First-principles data

| formula | case | theory | remark | result |
|---|---|---|---|---|
| •As(Ga2As) dangling bond near the Al2O3/GaAs(001) interface with As termination | 1.6 Å into the GaAs from interface 2, the lower As-terminated (001) face of GaAs against Al2O3, total charge 0, reaction: As-H + H′2 → As-H′ + HH′ | HISS | one path at one site in one model; an end point may not be fully relaxed; the path dips below its start; not checked against measurements | E_rel of the initial state (ref. charge-neutral passivated site alone and free H2) 0.23 eV |
| a Si dangling bond (backed by three Si) near the interface of Al2O3 on Si(001) | 0.5 Å into the Si from interface 2, the lower (001) face of Si against Al2O3, total charge 0, reaction: Si-H + H′2 → Si-H′ + HH′ | HISS | one path at one site in one model; the same calculation in HSE06 missed its lab check | E_rel of the initial state (ref. charge-neutral passivated site alone and free H2) 0.12 eV; TS energy vs. isolated neutral passivated site + H2(g) 2.91 eV; energy of the final state with respect to the neutral passivated site alone and a free H2 molecule 0.21 eV |